Mn₃Fe₃Co₂Ni₄ (space group P2/m) by DFT-r2SCAN -> DOS near EF (about ±0.4 eV) 0.482 states/eV per atom, spin polarisation of the electronic states near the Fermi level -46.34 %, max. atomic spin moment ms 3.562 μ_B
Ag2AsF8 (space group C2/m) by HSE06+D3(BJ) -> DOS near EF (about ±0.4 eV) 0.171 states/eV per atom